DFT results

Task: estimate the DFT (PBEsol) result for LaCuSi (P63/mmc).
Answer: computed band gap 0.00 eV

Task: estimate the DFT (r2SCAN) result for the Pd5AlP (102) surface (P4/mmm).
Answer: surface energy 1.67 J/m²

Task: estimate the hybrid DFT (HSE06) result for Ba2LaSbO6 (R-3).
Answer: electronic permittivity 3.84, lowest optical vibration at Γ 37 cm⁻¹ and highest vibration at Γ, with the longitudinal shift 734 cm⁻¹

Task: estimate the RPA, on RPBE's structures result for the Pd5TlAs (112) surface (P4/mmm).
Answer: adsorption energy of OH in the RPA 0.39 eV